[r2SCAN meta-GGA] SmCuCd (space group P-62m): C_abs/V of a small sphere in water (400–700 nm) = 20 μm²/μm³, C_abs/V of a small sphere in water (700–1350 nm) = 7.2 μm²/μm³